DFT results

| Crystal | Symmetry | Case | Theory | Remark | Result |
|---|---|---|---|---|---|
| α-quartz SiO₂ | P3₂21 | P-Hf pair (P_Si–Hf_Si), charge 0, spin 1/2, about C1 symmetry, nucleus: Si with 4 O at 1.60 to 1.63 Å, 3.14 Å from the atom with the most spin | DD-PBE0 on HSE06 geometries | this charge is never the stable one; the isotropic part lacks core polarization | ²⁹Si isotropic hf coupling (A_xx + A_yy + A_zz)/3 -5.18 MHz; ²⁹Si anisotropic HFCC A_aniso (A∥ = A_iso + 2A_aniso) -1.83 MHz |
| monoclinic ZrO₂ | P2₁/c | F-Cl pair (F_O–Cl_O), charge +1, spin 1/2, on the O site with 3 Zr at a mean 2.09 Å and the O site with 3 Zr at a mean 2.09 Å, about C1 symmetry, nucleus: Zr with 5 O at 2.11 to 2.21 Å, 1 F at 2.30 Å and 1 Cl at 2.45 Å, with the most spin | PBEsol on HSE06 geometries | hardly checked against measurements for such a metal; much of the isotropic part may be the PAW potential's error; the isotropic part is numerically unsure by about 3 MHz; the orbital term is left out, and may be large; the isotropic part lacks core polarization | a_iso(⁹¹Zr) 51.8 MHz |
| beta-Si₃N₄ | P6₃/m | Si-site Tc, charge -2, spin 1/2, about C1 symmetry, nucleus: Si with 4 N at 1.65 to 1.77 Å, 3.06 Å from the atom with the most spin | DD-PBE0 on HSE06 geometries | - | ∫(ρ↑ − ρ↓) dV over the atom's Voronoi cell 0.015 electrons |
| free-standing (100) slab of polar orthorhombic (Pca21) ZrO₂ with 6 cation layers | - | polarization axis c, 1×2 in-plane supercell, no surface passivation, 1 Zr replaced by Mg plus 1 O vacancy per 51 Å², substitution one cation layer below the outermost | LDA on r2SCAN+rVV10 geometries | not checked against measurements | magnesium dissolution energy (rock-salt MgO in, monoclinic ZrO₂ out) 0.662 eV per Mg; vacuum-level offset of the doped film minus that of the undoped film (dopant-side face relative to the opposite face) 0.16 eV |
| diamond cubic Si | Fd-3m | Au on Si's site next to Ga on Si's site, charge -1, spin 1/2, about Cs symmetry, nucleus: Si with 4 Si at 2.32 to 2.36 Å, 4.69 Å from the atom with the most spin, mean of 2 alike | HSE06 hybrid DFT | - | ∫(ρ↑ − ρ↓) dV over the atom's Voronoi cell 0.016 electrons; N_s↑ − N_s↓ in the atom's PAW sphere 0.002 electrons; N_p↑ − N_p↓ in the atom's PAW sphere 0.007 electrons |
| lithium interstitial in amorphous Cu₅₀Ta₅₀ | - | relaxation started from the biggest holes in the network, averaged over sites | r2SCAN meta-GGA | a learned potential made the glass | net atomic charge of Li at its resting site from Bader analysis 0.81 e; Bader volume of Li at its equilibrium site 2.7 Å^3; Li magmom, relaxed site 0 μ_B; nearest-neighbor distance of Li in the relaxed structure 2.23 Å |
| NiCl* on Al-terminated NiAl(100) | - | - | rev-vdW-DF2 | this method missed its lab check | formation energy referenced to solid Ni and gas-phase HCl and H₂ -2.22 eV |
| HCOOH on hydroxylated bixbyite In₂O₃(111) with 3.4 bridging OH per nm² | - | associative (non-dissociative) adsorption at 0.56 nm⁻² | r2SCAN+rVV10 | at best metastable, as a reacted form is lower in r2SCAN+rVV10 | adsorption-induced deformation energy of the surface 1.40 eV; molecular deformation energy on adsorption 1.97 eV; interaction energy of the deformed adsorbate and surface -4.61 eV; nonlocal dispersion contribution to the adsorption energy -0.29 eV; adsorption ΔZPE 0.09 eV; highest adsorbate harmonic frequency 3134 cm-1 |
| gas-phase ligand exchange Sn(N(CH3)2)4 + Zn(C2H5)2 → Sn(N(CH3)2)3(C2H5) + Zn(N(CH3)2)(C2H5) | - | - | transition-state theory with Eckart tunneling on r2SCAN-D4//ωB97X-D3(BJ) | not checked against measurements; overstated, as the saddle lies below the reactants | log₁₀ of the rate coefficient in cm³ molecule⁻¹ s⁻¹ at 100 °C in the high-pressure limit -14.8; log₁₀ of the rate coefficient in cm³ molecule⁻¹ s⁻¹ at 200 °C in the high-pressure limit -15.2; log₁₀ of the rate coefficient in cm³ molecule⁻¹ s⁻¹ at 300 °C in the high-pressure limit -15.3; log₁₀ of the rate coefficient in cm³ molecule⁻¹ s⁻¹ at 400 °C in the high-pressure limit -15.4 |
| Br2 adsorbed on bare monoclinic HfO2(-111) | - | coverage 0.76 per nm², intact | HSE06-D3//r2SCAN+rVV10 | not checked against measurements; at best metastable, as a reacted form is lower in r2SCAN+rVV10 | E_ads (negative for stable adsorption) -0.87 eV |
| wurtzite ZnO:Ce with 4.17% cation-site substitution and 4.17% of cation sites vacant for charge compensation | - | single-domain, fully relaxed Zn₄₄Ce₂O₄₈ supercell, one special quasi-random structure | DFT (PBEsol) | not checked against measurements | elastic stiffness C11 184 GPa; elastic stiffness C12 109 GPa; elastic stiffness C13 99 GPa; elastic stiffness C33 206 GPa; elastic stiffness C44 35 GPa |
| amorphous Ga-Zn oxide (Ga:Zn = 1:2) | - | O atom (neighbours Zn at 1.85 Å (which has 4 O), Zn at 1.88 Å (4 O), Zn at 1.89 Å (4 O)), defect-free, quenched sample 7, 1 eV broadening, energy scale calibrated to ZnO's measured peak | r2SCAN with a full core hole | not checked against measurements; a learned potential made the glass | O K-edge absorption intensity at the top of peak 1 of 3 (as a cross section) 0.76 Mb; O K-edge absorption cross section at the 2nd of 3 peaks 0.87 Mb; absolute height of the 3rd of 3 oxygen K-edge absorption peaks 0.48 Mb |